DFT results

Sc3ZnO (space group Pm-3m, #221), neutral O vacancy defect (VO), 40-site supercell | DFT-r2SCAN | mean outward shift of the defect site's first shell of neighbours 0.012 Å | largest shift of a host atom 0.012 Å
Ti2CrRh (space group P4/mmm, #123), neutral Ti-on-Cr antisite (TiCr), 32-site supercell | DFT-r2SCAN | mean outward shift of the defect site's first shell of neighbours 0.073 Å | largest shift of a host atom 0.074 Å
Ba3In2O5Cl2 (space group I4/mmm), neutral Cl vacancy, 24-atom cell | DFT-r2SCAN | mean outward shift of the defect site's first shell of neighbours -0.015 Å | largest shift of a host atom 0.117 Å
SnSi2Ge3 (space group P63mc), neutral Si-on-Ge antisite (next to 3 Si and 1 Sn), 36-atom cell | DFT-r2SCAN | mean outward shift of the defect site's first shell of neighbours -0.038 Å | largest shift of a host atom 0.041 Å
Ta3Nb2Mo2P7 (space group P3m1, #156), neutral Mo vacancy defect (VMo) (site 1 of 2), 42-site supercell | DFT-r2SCAN | mean outward shift of the defect site's first shell of neighbours -0.050 Å | largest shift of a host atom 0.056 Å
MgYSn2 (space group I4/mmm, #139), neutral Mg vacancy defect (VMg), 36-site supercell | DFT-r2SCAN | mean outward shift of the defect site's first shell of neighbours -0.021 Å | largest shift of a host atom 0.095 Å
Mg2InVO6 (space group R3, #146), neutral In vacancy defect (Va(In)), 40-site supercell | DFT-PBEsol | mean outward shift of the defect site's first shell of neighbours 0.193 Å | largest shift of a host atom 0.211 Å
Cd7Se2Te5 (space group R3m, #160), neutral Cd vacancy defect (VCd) (site 2 of 7), 42-site supercell | DFT-r2SCAN | mean outward shift of the defect site's first shell of neighbours -0.260 Å | largest shift of a host atom 0.293 Å
Ca2TiO4 (space group Fddd, #70), neutral Ti-on-Ca antisite (TiCa), 28-site supercell | DFT-HSE06 | mean outward shift of the defect site's first shell of neighbours -0.103 Å | largest shift of a host atom 0.128 Å
RbKCaH4 (space group I4mm, #107), neutral H vacancy defect (VH) (site 3 of 3), 35-site supercell | DFT-r2SCAN | mean outward shift of the defect site's first shell of neighbours -0.019 Å | largest shift of a host atom 0.134 Å
Ni3Sn2Sb2 (space group P1, #1), neutral Ni-on-Sb antisite (NiSb) (5-fold site), 35-site supercell | DFT-r2SCAN | mean outward shift of the defect site's first shell of neighbours 0.068 Å | largest shift of a host atom 0.326 Å
Li2AgMnCl6 (space group P1), neutral Ag-on-Li antisite (site 2 of 2), 30-atom cell | DFT-r2SCAN | mean outward shift of the defect site's first shell of neighbours 0.092 Å | largest shift of a host atom 0.140 Å